DFT results

| crystal | space group | case | method | result |
|---|---|---|---|---|
| ordered Cd₀.₅Hg₀.₅S | Cm | - | HSE06@PBE | calculated energy gap 1.2 eV |
| HfTiN2 | Pmmn | -2% biaxial strain in the (001) plane | DFT (PBE) | electronic density of states near the Fermi level (within about 0.2 eV) 0.360 states/eV per atom; energy relative to the unstrained structure 14.95 meV per atom; mean in-plane normal stress in the tension-positive convention -11.36 GPa |
| Nb₃TiO₈ | Immm | P = 4 GPa | r2SCAN meta-GGA | d_max from Nb to its first coordination shell 2.160 angstrom; dilatation ΔV/V -1.533 % |
| GeSi5N8 | Pm | - | GFN1-xTB (tight binding) | average electron effective mass 0.88 m_e |
| Ag₃Ni | Pm3̄m | - | DFT (PBE) | mean atomic volume 16 A^3/atom |
| zinc-blende AlP | - | (001) in-plane biaxial strain of -1.6% | PBE+D3(BJ) | wavenumber of the lowest-lying optical phonon at the Brillouin zone centre (negative if imaginary) 453.3 1/cm |
| NiCoHfSi₂ | I4̄m2 | -1.5% axial strain in the [001] direction | DFT (PBE) | net magnetization 0.2 μB/atom |
| ReNbS₂Se₂ | P6̄m2 | (0001) in-plane biaxial strain of +1.5% | r2SCAN+D3(BJ) | strain component in the direction normal to (0001) -0.241 % |